At the r²SCAN+rVV10 level, a (001)-oriented AgCdZnTe3 surface (C2/m) shows a WF of 6.24 eV.